{"formula": "Ag₂CdSiTe₄", "sg": "I-42m, No. 121", "xc": "HSE06", "calculated least direct gap [eV]": 1.11, "calculated band gap with spin-orbit coupling [eV]": 0.88, "calculated least direct gap with spin-orbit coupling [eV]": 0.88}
{"formula": "scheelite-type strontium chromate(VI)", "experiment": "SrCrO4 (P21/c): band gap = 2.44 eV", "xc": "HSE06", "calculated least direct gap [eV]": 3.93, "calculated band gap with spin-orbit coupling [eV]": 3.85}